When hexagonal BaHfSi3O9 [P-6c2, No. 188] is calculated with DFT (r2SCAN), the magnetic moment is 0.00 μB per atom.
When TiTaBi [P4/nmm] is calculated with DFT (r2SCAN), the volume is 22.5 Å³ per atom.
We ran r²SCAN+rVV10 on KV2Mo2O8(AsO4) [P-1] and found that its bulk modulus is 29 GPa.
We ran DFT (r2SCAN) on CuAlBPN4 [I-4] and found that its formation energy is -0.78 eV per atom.
We ran r²SCAN+U+rVV10 on VF4 [Pmna] and found that its barrier to sliding is 3.06 meV/Å² and its barrier to sliding, at the harder gap if there are two is 3.06 meV/Å².
When trigonal TlSi15As [P3m1, No. 156] is calculated with DFT (r2SCAN), the magnetic moment is 0.00 μB per atom.
When triclinic NiHf15O32 [P1, No. 1] is calculated with DFT (r2SCAN), the volume is 11.4 Å³ per atom.
We ran DFT (r2SCAN) on the orthorhombic Ta3Co3GaSiAs(301) surface [C2221, No. 20] (no spin) and found that its work function is 4.30 eV.
When cubic PtIn [P213, No. 198] is calculated with DFT (r2SCAN), the density is 14.32 g/cm³, the energy above competing phases is 98 meV/atom, the cohesive energy is 4.57 eV/atom and the states at Fermi level is 0.28 per eV per atom.
When trigonal Fe2Co [P-3m1, No. 164] is calculated with DFT (r2SCAN), the bulk modulus is 199 GPa.
We ran r²SCAN+rVV10 on the tetragonal CuSbAs2(001) surface [I-42d, No. 122] and found that its work function is 4.55 eV.
We ran the study of a defect in HSE06 (with r²SCAN's lattice and size correction) on O on N's site in InAl2N3 [P42/mnm] and found that its defect's acceptor level by HSE06, above the valence-band top is 3.32 eV, its defect's deepest level by HSE06, from the nearer band edge is 0.08 eV and its O's donor level below the conduction-band bottom, by HSE06 is 0.08 eV.
When the orthorhombic NaLi2TlP2O7(001) surface [C2221, No. 20] is calculated with r²SCAN+rVV10 (remark: about 0.5 eV more on a face of like energy), the semilocal ionisation energy is 5.61 eV and the semilocal electron affinity is 0.60 eV.
When RaSr2(O2)3 [P-1] is calculated with DFT (r2SCAN), the volume is 15.6 Å³ per atom.
We ran r²SCAN+rVV10 on rhombohedral Li8Cu6Te7 [R3, No. 146] and found that its density is 5.57 g/cm³ and its cohesive energy is 3.29 eV/atom.
When tetragonal ZnIn2Ga4SnN8 [P-4, No. 81] is calculated with DFT (r2SCAN), the magnetic moment is 0.00 μB per atom.